## γ-InSe (R3m) with Zn on 3.12% of the In sites (5.3×10²⁰ cm⁻³), bulk layered crystal, periodic array of neutral dopants, site beside 3 Se and 1 In (in its layer's lower half, along z), at the undoped r2SCAN+rVV10 lattice, site symmetry 3m
r2SCAN on r2SCAN+rVV10 geometries results
remark: the same calculation in HSE06 missed its lab check; another form is close in energy, and other methods may prefer it
SOC correction to m*_opt for the undoped host with rigid bands filled to the same hole density: 1 %

## monoclinic hafnium dioxide, rhodium-for-hafnium substitution (RhHf), charge +1, spin 1, about C1 symmetry, nucleus: Hf with 7 O at 2.02 to 2.30 Å, 3.45 Å from the atom with the most spin
hybrid DFT (HSE06) results
integrated spin magnetization in the atom's Voronoi volume: 0.001 electrons